DFT results

Calculations on MnFe2Al (I4/mmm) with HSE06 (remark: doubtful: the run may have ended in a false, metastable or unconverged electronic or spin state) yield a theoretical band gap of 0.00 eV.

Calculations on BaCaSnBiO6 (F-43m) with HSE06 (remark: doubtful: it includes the strain energy of another functional's geometry) yield an energy of formation of -1.91 eV per atom.

With r²SCAN, we obtain for NaGaTe2 (I4/mcm) (constrained to the InGaTe2 lattice) a theoretical smallest direct gap of 0.845 eV.

With LDA, we obtain for ordered Ti0.5Zr0.5N (C2/m) (constrained to the HfZrN2 lattice) a density of states within about 0.4 eV of the Fermi level of 0.417 states/eV per atom.

Calculations on TiVSn2S8 (P-3m1) with rVV10 (remark: without LO-TO splitting) yield a top optical phonon of 356 cm⁻¹.

With LDA, we obtain for YSc4Ni5 (P4/mmm) (constrained to the YSc4Ir5 lattice) (remark: doubtful) a density of states within about 0.2 eV of the Fermi level of 0.762 states/eV per atom.

Calculations on Pb3STe2 (Immm) (+3% biaxial strain in the (010) plane) with mTASK (remark: doubtful) yield a mean electron mass of 0.20 electron masses.

Calculations on AgHgInTe3 (Cm) with mBJ yield a theoretical smallest direct gap of 0.352 eV.

With HSE06, we obtain for Ta2Re (I4/mmm) (on the lattice of Ta2Cr) an elastic Debye temperature of 392.9 K.

Calculations on Ni2Cu (Immm) with r2SCAN-L yield an energy of formation of 0.04 eV per atom.

With MGGAC, we obtain for Y3CuSe6 (P-1) (+2% uniaxial strain along [001]) (remark: doubtful: so small a gap may close between the k-points) a theoretical band gap of 0.03 eV.

With HSE06, we obtain for Co4Ni4N (I4/mmm) (uniaxially strained by +2.4% along [001]) a density of states within about 0.2 eV of the Fermi level of 0.340 states/eV per atom, a spin polarisation near the Fermi level of -44.77 % and a largest spin moment on one atom of 2.140 μB.